DFT results

According to r2SCAN+rVV10, Te$_6$Zr$_5$ in P$\bar{3}$m1 (at 600 kelvin) has a frequency below which heat is carried in 100 nm grains (50%) of 46 cm-1 and a frequency below which heat is carried in 100 nm grains (90%) of 111 cm-1.